First-principles data

Q: What does r2SCAN-D4/SMD//B3LYP-D4 give for the aqueous cleavage of the Ga-O bond of GaF2(H2O)-OGa(OH)2(H2O) (a cluster model of Ga2O3) by F⁻ (3 further explicit waters, etchant at 1 mol/L, a path on which the metal first binds the new group) (remark: this method missed its lab check; the change with temperature is unreliable; the metal has fewer neighbors than in many solids, so may react far more easily than its film; the metal may hold too few waters; ωB97M-V's barriers on metals are below measured ones; forms with a further bridge, which can be much lower, were left out)?
A: The log10 of the Eyring rate per bond in s⁻¹ (80 °C, 1 mol/L of etchant) is 8.0.

Task: estimate the r2SCAN-D4/SMD//B3LYP-D4 result for the aqueous cleavage of the Si-Si bond of Si(SiH3)F2-SiH3 (a cluster model of silicon) by HF with acetic acid (3 further explicit waters, etchant at 1 mol/L, its parts already together, associative path) (remark: this method missed its lab check; the change with temperature is unreliable; rough, as its top isn't a saddle; B3LYP-D4 and ωB97M-V disagree, so the saddle may be misplaced).
Answer: log10 of the Eyring rate per bond in s⁻¹ (80 °C, 1 mol/L of preassociated etchant) 1.0